Computed values

crystal	symmetry	theory	result
AlCsO$_8$Si$_3$	#2	r2SCAN	heat of formation -3.05 eV/atom
C$_2$RhSeTi$_4$	#187	r2SCAN	V/N 13.0 A^3/atom
AuIr$_3$Si$_4$Y$_2$	#115	r2SCAN	Ir–Si nearest-neighbor distance 2.33 Å; Au–Si nearest-neighbor distance 2.50 Å; Y–Ir nearest-neighbor distance 3.14 Å
In$_5$La$_6$Sn	#71	r2SCAN	ε$_2$ at 0.5 eV excluding the intraband (Drude) term 36; ε$_2$ at 0.75 eV excluding the intraband (Drude) term 42; ε$_2$ at 1 eV excluding the intraband (Drude) term 51; ε$_2$ at 1.25 eV excluding the intraband (Drude) term 42; ε$_2$ at 1.5 eV excluding the intraband (Drude) term 33; ε$_2$ at 2 eV excluding the intraband (Drude) term 20
Bi2FeTiO6	P1	r2SCAN+U	compression modulus 90 GPa
I$_2$O$_8$RbV	#2	r2SCAN	E above hull 0.0 meV/atom; E$_{coh}$ per atom 3.78 eV/atom; theoretical density 4.37 g/cm3; SOC-corrected formation energy -1.212 eV/atom
O$_8$P$_2$SnTc	#12	r2SCAN	P–O nearest-neighbor distance 1.51 Å; Tc–O nearest-neighbor distance 1.96 Å; Sn–O nearest-neighbor distance 2.48 Å
CdCs$_2$O$_6$Se$_2$	#166	r2SCAN	ratio of bulk modulus to shear modulus 2.20; longitudinal speed of sound 3.70 km/s; transverse wave speed c$_T$ 1.97 km/s; average sound speed v$_{avg}$ 2.20 km/s; Θ$_D$ 246 K; minimum lattice thermal conductivity κ$_{min}$ 0.60 W/mK
As$_5$PSr$_8$	#82	r2SCAN+rVV10	As 4s orbital occupancy per atom 1.8; normalized first moment of the occupied As 4s projected density of states about E$_F$ -9.07 eV; As 4p orbital occupancy per atom 4.8; normalized first moment of the occupied As 4p projected density of states about E$_F$ -0.91 eV; P 3p orbital occupancy per atom 4.8; normalized first moment of the occupied P 3p projected density of states about E$_F$ -0.88 eV
AgLa$_4$Rh	#216	r2SCAN	average Bader charge of La 0.80 e; average Bader charge of Rh -1.94 e; average Bader charge of Ag -1.21 e
GaLa$_2$Zn$_7$	#115	r2SCAN	minimum Zn–Zn interatomic distance 2.49 Å; Zn–Ga nearest-neighbor distance 2.56 Å; La–Zn nearest-neighbor distance 3.30 Å
O$_6$Rh$_2$W	#136	HSE06	calculated band gap 1.23 eV
Ge$_2$La$_6$S$_{14}$Ti	#143	r2SCAN	elastic constant C$_{11}$ 108 GPa; elastic constant C$_{12}$ 38.0 GPa; elastic constant C$_{13}$ 47.2 GPa; elastic constant C$_{33}$ 92.9 GPa; elastic constant C$_{44}$ 37.1 GPa; elastic constant C$_{14}$ 1.6 GPa
Ag$_2$BiPd	#216	r2SCAN	elastic constant C$_{11}$ 101 GPa; elastic constant C$_{12}$ 98.1 GPa; elastic constant C$_{44}$ 36.8 GPa
F$_8$NpPu$_2$	#12	r2SCAN+U	calculated VBM-to-CBM gap of the insulating spin channel 7.89 eV
B$_2$Rh$_5$ScY$_2$	#127	r2SCAN	elastic constant C$_{11}$ 271 GPa; elastic constant C$_{12}$ 120 GPa; elastic constant C$_{13}$ 114 GPa; elastic constant C$_{33}$ 283 GPa; elastic constant C$_{44}$ 78.7 GPa; elastic constant C$_{66}$ 91.4 GPa
Lu4C7	P21/c	r2SCAN	heat of formation -0.45 eV/atom
AuNZr$_3$	#63	r2SCAN	N(E$_F$) 0.63 per eV per atom
LiSe$_6$Te$_2$Tl$_3$	#12	r2SCAN+rVV10	calculated direct gap E$_g$,dir with spin-orbit coupling included 0.13 eV
CrMn$_2$O$_{12}$P$_3$	#15	r2SCAN+U	heat of formation -2.30 eV/atom
GeMn$_3$Ti$_2$	#166	r2SCAN	minimum Mn–Mn interatomic distance 2.45 Å; Mn–Ge nearest-neighbor distance 2.50 Å; Ti–Ge nearest-neighbor distance 2.88 Å
Rb2N2Te	C2/c	r2SCAN+rVV10 shifted to the HSE06 gap	index of refraction along b at a wavelength of 589 nm 2.26; 589 nm refractive index along an indicatrix axis inclined at 35° to a 2.26; n at 589 nm along the indicatrix axis 54° from the crystallographic c axis 2.27
NiPt2Ag	P4/mmm	r2SCAN+SOC	magnetocrystalline anisotropy constant -5.62 MJ/m³; MCA energy -2.1 meV per magnetic atom; spin magnetisation 0.33 T
Na3LiBe2F8	P21/c	r2SCAN	m*$_h$ (23° off [10$\bar{1}$]) 40 mₑ